Q: What does a learned potential, which relaxed it where DFT didn't give for Ga3Rh2Ti3Li [P-62m, hexagonal]?
A: The relaxed volume (MLIP only) is 14.71 A^3/atom, the E_form (relaxed and evaluated with an ML potential) is -0.581 eV per atom and the ΔE_hull from MLFF-only structural relaxation is 61 meV/atom.

Task: estimate the r2SCAN, of the electrons alone, at long wavelengths result for Rb2W4O13 [P6].
Answer: n 2.105 and Δn 0.028